DFT results

Within DFT-PBEsol, tetragonal Si2GeSn (space group P-4m2) is found to have an elastic tensor component C44 of 55.75 GPa, a Poisson's ratio (Hill) of 0.231, an empirical-model Hv of 6.888 GPa, a polycrystalline P-wave velocity of 5.519 km/s, an isotropic aggregate VS of 3.264 km/s and a Debye temperature from elastic constants of 373.2 K.
Within DFT-PBEsol, nickeline (NiAs) ([0001] axis strained by +1.5%, remaining dimensions unchanged) is found to have a lowest ω_opt(Γ) (< 0 if imaginary) of 115.3 1/cm.